Calculations on In4Pd5Zr (No. 123) with HSE06 yield a DOS near EF (about ±0.2 eV) of 0.302 states/eV per atom.